Simulation summary

DFT (r2SCAN) gives the (100) LiMg$_3$Cu$_4$Sb$_4$ surface (space group No. 215) a surface energy of 0.98 J/m2.
DFT (r2SCAN) gives the (221) surface of TaCoPtZn (space group F-43m) a surface energy of 2.45 J/m2.